Calculated properties

When cubic TiPtSi [F-43m] (+0.5% isotropic strain within the (001) plane) is calculated with AM05, the mean atomic volume is 16.6 Å³ per atom.
When cubic RhLiCu4 [F-43m] is calculated with PET-MAD-S 1.6 (machine-learned potential), the longitudinal sound velocity vl (polycrystalline) is 5.127 km s⁻¹, the transverse acoustic velocity vT in polycrystalline form is 2.772 km s⁻¹ and the Debye temperature ΘD from the average sound velocity is 396.7 K.